Computed values

PBEsol run on triclinic CoRh₃Bi₄P₄ in P1, -3% biaxial strain in (100), no Poisson relaxation (remark: doubtful: the average over energy may be far from the value at the Fermi level itself, and can even change the other way) finished: electronic density of states near the Fermi level (within about 0.4 eV) = 0.205 states/eV per atom
vdW-DF-C09 run on tetragonal Cu₄Ru₂NiAl₉ in P4mm finished: electronic density of states near the Fermi level (within about 0.4 eV) = 0.283 states/eV per atom
PBEsol run on C14 TaCo2 in P63/mmc finished: electronic density of states near the Fermi level (within about 0.4 eV) = 1.429 states/eV per atom
PBEsol run on tetragonal ordered Hf₀.₅Ti₀.₅Ag₅ in I4/mmm, -0.5% [001] uniaxial strain finished: electronic density of states near the Fermi level (within about 0.4 eV) = 0.557 states/eV per atom, energy difference ΔE with respect to the unstrained lattice = 0.075 meV atom⁻¹, uniaxial stress (+ tensile, − compressive) = -0.340 GPa
PBEsol run on Sc2CrAuC in Cmmm, spins up-up-down finished: electronic density of states near the Fermi level (within about 0.4 eV) = 0.711 states/eV per atom, spin polarisation of the electronic states near the Fermi level = -3.04 %, largest on-site spin moment = 1.273 μ_B, total energy with respect to the solution started from parallel spins = 15.06 meV per Cr atom
HSE06 run on rhombohedral Y₃Ni₃Cd₂N₂ in R3̄m, in the unit cell of Y₃Ni₃Zn₂N₂ finished: electronic density of states near the Fermi level (within about 0.4 eV) = 0.283 states/eV per atom
HSE12s run on triclinic Ti₄NbW₃Cu₄ in P1̄, at 10 GPa finished: electronic density of states near the Fermi level (within about 0.4 eV) = 0.502 states/eV per atom
GAM run on HoSe in I4/mmm, +3% uniaxial strain along [100], other dimensions held finished: electronic density of states near the Fermi level (within about 0.4 eV) = 3.699 states/eV per atom, largest on-site spin moment = 3.086 μ_B
rev-vdW-DF2 run on monoclinic HfSnSe₂Te₂ in Pm, (001) biaxial strain, ε = -2% finished: electronic density of states near the Fermi level (within about 0.4 eV) = 0.332 states/eV per atom, energy difference ΔE with respect to the unstrained lattice = 7.098 meV atom⁻¹, ⟨σ∥⟩ (tension positive) = -1.957 GPa
HISS run on CoPdFe6Pt2Ni6 in Cm finished: electronic density of states near the Fermi level (within about 0.4 eV) = 0.259 states/eV per atom, spin polarisation of the electronic states near the Fermi level = -24.35 %, largest on-site spin moment = 3.400 μ_B
PBEsol run on PdPt3Si4 in Pm finished: electronic density of states near the Fermi level (within about 0.4 eV) = 0.250 states/eV per atom
PBEsol run on tetragonal Hf₄CoP in P4/mcc, -2.25% axial strain along [001] at fixed cross-section finished: electronic density of states near the Fermi level (within about 0.4 eV) = 0.909 states/eV per atom, uniaxial stress (+ tensile, − compressive) = -5.458 GPa
MS2 run on TiAlB4 in P6/mmm, +3% biaxial strain in the (11-20) plane, other dimensions held finished: electronic density of states near the Fermi level (within about 0.4 eV) = 0.217 states/eV per atom
SG4 run on orthorhombic CaCu₂O₃ in Pmmn, -3% [100] uniaxial strain finished: electronic density of states near the Fermi level (within about 0.4 eV) = 0.293 states/eV per atom, energy difference ΔE with respect to the unstrained lattice = 5.331 meV atom⁻¹, uniaxial stress (+ tensile, − compressive) = -4.064 GPa
PBEsol run on monoclinic NbW₂Mo₈ in C2/m, -2.4% biaxial strain in (010), no Poisson relaxation finished: electronic density of states near the Fermi level (within about 0.4 eV) = 0.535 states/eV per atom, energy difference ΔE with respect to the unstrained lattice = 39.22 meV atom⁻¹, ⟨σ∥⟩ (tension positive) = -17.76 GPa
r²SCAN run on orthorhombic Mo₃VO₈ in Pmm2 (remark: doubtful) finished: electronic density of states near the Fermi level (within about 0.4 eV) = 0.432 states/eV per atom, spin polarisation of the electronic states near the Fermi level = 20.68 %, largest on-site spin moment = 1.505 μ_B
HSE06 run on hexagonal NpAlGa in P6/mmm, (0001) biaxial strain, ε = +3.6% finished: electronic density of states near the Fermi level (within about 0.4 eV) = 0.442 states/eV per atom, spin polarisation of the electronic states near the Fermi level = 15.27 %, largest on-site spin moment = 4.283 μ_B
LDA run on monoclinic Ba₃Sr₂CaPd₃Ag₃ in C2 finished: electronic density of states near the Fermi level (within about 0.4 eV) = 0.511 states/eV per atom
GAM run on monoclinic ordered PtSe₁.₈Te₀.₂ in Cm finished: electronic density of states near the Fermi level (within about 0.4 eV) = 0.293 states/eV per atom
HLE17 run on TlSe-type In₀.₅Ga₀.₅Se, initial structure: P4/ncc finished: electronic density of states near the Fermi level (within about 0.4 eV) = 0.146 states/eV per atom
SOGGA run on triclinic Co₂NiPd₂Al₅ in P1̄ finished: electronic density of states near the Fermi level (within about 0.4 eV) = 0.553 states/eV per atom
PBEsol run on monoclinic Ca₃LaRh₄Sn₈ in Cm, at 1 GPa finished: electronic density of states near the Fermi level (within about 0.4 eV) = 0.404 states/eV per atom
HSE06+D3(BJ) run on monoclinic TaNb₅C₃Te₆ in Cm finished: electronic density of states near the Fermi level (within about 0.4 eV) = 0.216 states/eV per atom
PBEsol run on orthorhombic Hf₂TiCrN₄ in Imma, Imma-ordered, unlike-pair fraction 46% finished: electronic density of states near the Fermi level (within about 0.4 eV) = 0.412 states/eV per atom, spin polarisation of the electronic states near the Fermi level = -11.48 %, largest on-site spin moment = 1.260 μ_B, energy difference ΔE with respect to the Cmmm ordered configuration = -17.99 meV atom⁻¹